Computed values

At the LDA level, Al on the Fe site in V6FeIr [Pm-3, cubic] (on 1 of 4 sublattice sites) (remark: doubtful: it includes the strain energy of another functional's geometry) shows a substitutional energy of 0.29 eV.
At the PET-OMat-S (machine-learned potential) level, Tl substituting for Si in BaSi2 [P4332] (1 in 32) shows a substitutional energy of 0.51 eV.